Computed values

4H-SiC, point defect B_{C}, 4H host, defect with charge +1 and trigonal C3v symmetry by r2SCAN (remark: may depend on the cell's size and k-points) -> average distance between the defect B atom and 4 neighboring Si atoms 1.970 Å, total spin moment m_spin 2 Bohr magnetons